Computed values

reaction AlH(Cp)* → Al(Cp)* + H* on Al/Cu-terminated θ-CuAl2(101) / optB88-vdW//rev-vdW-DF2 (remark: the same calculation in rev-vdW-DF2 missed its lab check; no saddle, as the path falls straight to the products) / energy of the proposed path's top above the adsorbed reactant 0.20 eV
the reaction SiHCH3* → SiCH3* + H* on Ni/Si-terminated NiSi(010) (axes b < a < c) / r2SCAN+rVV10//rev-vdW-DF2 (remark: the same calculation in rev-vdW-DF2 missed its lab check; no saddle was found on the path) / energy of the proposed path's top above the adsorbed reactant 0.16 eV
the reaction RhCl(PF3)2* → Rh(PF3)2* + Cl* on Rh(111) precovered with 23.5 B per nm², 1.57 nm² cell / RPBE//rev-vdW-DF2 (remark: the surface itself rearranges; a bond is so stretched that an adsorbate may be little more than its pieces; the layer rearranges into a higher form than its reference, and a lower one may exist; it may split as it lands; the layer has a lower arrangement that the search missed; the search may have missed a lower arrangement of the layer; no saddle, and the path may rise further) / energy of the proposed path's top above the adsorbed reactant 0.21 eV
the reaction Al(CH3CH(CH2)CH3)2(iPr-amd)* → Al(CH3CH(CH2)CH3)2* + iPr-amd* on Al/Cu-terminated η2-CuAl(001) (axes b < c < a), iPr-amd: N,N'-diisopropylacetamidinate / RPBE//rev-vdW-DF2 (remark: no saddle, as the path falls straight to the products; the reactant is unbound in this method, so this means little; the top lies below the separated reactants or products) / energy of the proposed path's top above the adsorbed reactant -0.24 eV
the reaction AlCl3* → AlCl2* + Cl* on Al-terminated Al3Ta(110) precovered with 8.6 Cl per nm², 1.4 nm² cell / r2SCAN+rVV10//rev-vdW-DF2 (remark: the same calculation in rev-vdW-DF2 missed its lab check on clean surfaces' barriers; the surface itself rearranges; the layer rearranges into a higher form than its reference, and a lower one may exist; an adsorbed state may be short-lived; the layer has a lower arrangement that the search missed; the barrier may be far too high, as the path may not begin at the reactant's lowest pose; may include a further rebuilding of the surface; no saddle, and the path may rise further; the reactant is unbound in this method, so this means little) / energy of the proposed path's top above the adsorbed reactant 0.75 eV
the reaction CF3CHO* → CF3CO* + H* on Ir(100) / rev-vdW-DF2 (remark: this method missed its lab check; no saddle was found on the path) / energy of the proposed path's top above the adsorbed reactant 0.00 eV / energy of the proposed path's top relative to the gas-phase reactant -1.42 eV
the reaction SiHBr* → SiH* + Br* on Mo(321) / rev-vdW-DF2 (remark: this method missed its lab check; no saddle, as the path falls straight to the products) / energy of the proposed path's top above the adsorbed reactant 0.12 eV
reaction Ti(N(CH3)2)3(Cp)* → Ti(CH3NCH2)(N(CH3)2)2(Cp)* + H* on Si-terminated C54-TiSi2(111) precovered with 13.2 H per nm², A = 1.82 nm² / optB88-vdW//rev-vdW-DF2 (remark: the same calculation in rev-vdW-DF2 missed its lab check on clean surfaces' barriers; the surface itself rearranges; the layer rearranges into a lower form than its reference; the layer has a lower arrangement that the search missed; counts from the reactant's rearranged layer; the top may be too high, as its layer is in a higher form than the reactant's; the search may have missed a lower arrangement of the layer; may include a further rebuilding of the surface; no saddle, and the path may rise further) / energy of the proposed path's top above the adsorbed reactant 1.13 eV
elementary step SiH3I* + * → SiH2I* + H* on Mo5Si3(110) with Si termination / RPBE//rev-vdW-DF2 (remark: it probably has a faster way to split; no saddle, as the path falls straight to the products) / energy of the proposed path's top above the adsorbed reactant 0.18 eV / energy of the proposed path's top relative to the gas-phase reactant -0.37 eV
reaction I2* → 2 I* on Al-terminated D023-ZrAl3(110) / r2SCAN+rVV10//rev-vdW-DF2 (remark: the same calculation in rev-vdW-DF2 missed its lab check; no saddle was found on the path) / energy of the proposed path's top above the adsorbed reactant 0.01 eV / energy of the proposed path's top relative to the gas-phase reactant -1.58 eV
the reaction Ru(chd)(CO)3* → Ru(chd)(CO)2* + CO* on Ru(10-15) precovered with 11.8 H per nm², 1.69 nm² cell, chd: 1,3-cyclohexadiene / r2SCAN+rVV10//rev-vdW-DF2 (remark: the same calculation in rev-vdW-DF2 missed its lab check on clean surfaces' barriers; an adsorbed state may be short-lived; no saddle, as the path falls straight to the products; the top lies below the separated reactants or products) / energy of the proposed path's top above the adsorbed reactant -0.20 eV
the reaction Ni(CO)4* → Ni(CO)3* + CO* on Si-terminated NiSi2(111) precovered with 7.8 Cl per nm², 1.15 nm² cell / rev-vdW-DF2 (remark: this method missed its lab check on clean surfaces' barriers; no saddle was found on the path) / energy of the proposed path's top above the adsorbed reactant 1.29 eV / energy of the proposed path's top relative to the gas-phase reactant 1.01 eV / energy of the proposed path's top less that on the clean surface, both relative to the gas 0.94 eV